formula; space group; case; theory; remark; result; measured
tetragonal AgCu3S4Tl4; I-42m; -; SCAN+rVV10; doubtful: it includes the strain energy of another functional's geometry; ΔH_mix relative to TlCuS (P4/nmm) and TlAgS (P4/nmm) 19.16 meV per atom; -
orthorhombic Sc2Se3; Immm; uniaxially strained by -0.5% along [010]; r2SCAN meta-GGA; -; "a 3.833 Å; b 5.368 Å; c-axis lattice parameter 11.92 Å; ρ 4.426 g/cm^3; ⟨d_NN⟩ 2.693 Å; minimum first-shell coordination distance d_min of Sc 2.689 Å"; unstrained Sc2Se3 (Sc2S3 type, orthorhombic, Fddd): density = 4.55 g/cm³ (298 K)
CaBiPO6; P312; -; HSE06 hybrid DFT; -; calculated band-gap energy 3.14 eV; -
LuTlSe2; R-3m; -; GGA-PBEsol; -; cell volume per atom 26.8 A^3/atom; -
rhombohedral SSbTi2; R3m; -; PBEsol+DMFT; -; "max. long-lived d moment (PM state) 0.160 μ_B; largest equal-time local magnetic moment of any d shell 1.659 μ_B; quasiparticle mass enhancement 1.207"; -
hexagonal Au3B2Ba; P6/mmm; -; PET-MAD-S 1.6 (machine-learned potential); -; K_0 119 GPa; -
monoclinic HLiSe; Cc; uniaxially strained by -1.6% along [001]; HSE06 hybrid DFT; -; minimum optical phonon frequency ω_min at the Γ point (imaginary modes negative) 80.77 1/cm; -
tetragonal Ga2InSb3; I-4m2; under 3 GPa pressure; SCAN+rVV10; -; cell volume per atom 28.8 A^3/atom; -
anti-Ruddlesden–Popper Ca4As2O; I4/mmm; -; PET-OMAD-S (machine-learned potential); without LO-TO splitting; highest-frequency Γ mode without LO–TO splitting 428 1/cm; -
monoclinic Al2As2GaInSb2; Pm; biaxially strained by +0.75% in the (010) plane; PET-OMAD-S (machine-learned potential); -; minimum optical phonon frequency ω_min at the Γ point (imaginary modes negative) 37.97 1/cm; -
orthorhombic Hf2N3W2; Imm2; -; HSE06 hybrid DFT; -; calculated band-gap energy 0.00 eV; -
orthorhombic Au3Sb; Pmmn; -; HSE06 hybrid DFT; -; density of states within about 0.2 eV of the Fermi energy 0.301 states/eV per atom; -
Be2Ge2P3Sb; C2; -; r2SCAN meta-GGA; -; calculated E_g (direct) 1.071 eV; -
Mg4ZnS2Te3; Imm2; -; GGA-PBEsol; -; calculated band-gap energy 1.68 eV; -
monoclinic As2Mo; C2/m; (001) biaxial strain, ε_∥ = +1.6%, ε_⊥ = 0; PET-MAD-S 1.6 (machine-learned potential); without LO-TO splitting; highest-frequency Γ mode without LO–TO splitting 263 1/cm; -
Ba5SSe4; Immm; +2.4% uniaxial strain along [010], other dimensions held; r2SCAN meta-GGA; -; "energy relative to the unstrained structure 5.221 meV per atom; stress along the uniaxial loading direction (positive for tension) 1.838 GPa"; -